First-principles data

We ran r²SCAN+rVV10 on the (010) surface of ZrS3 [Cmcm] (ending in 2 S over Zr, from the bulk band edges) and found that its IP is 6.12 eV.
When the SnTlPS4 (110) surface [Pna2_1] (top layer Tl, then S, from the bulk band edges) is calculated with hybrid DFT (HSE06), the IP is 5.31 eV.